First-principles data

Experiment gives unstrained Ni (fcc, Fm-3m) a saturation moment per atom of 0.6 μB. According to GGA-PBEsol, fcc Ni (uniaxially strained by +1.5% along [111]) has a total magnetic moment per atom of 0.60 μ_B/atom.
At the HSE06 level, Np3Te4 (space group I-43d) shows a total magnetic moment per atom of 1.85 μ_B/atom.
At the SCAN+rVV10 level, Al4Cr3 (space group I4/mmm) shows a total magnetic moment per atom of 0.29 μ_B/atom.
According to GGA-PBEsol, PtIrNi (space group P3m1) has a total magnetic moment per atom of 0.20 μ_B/atom.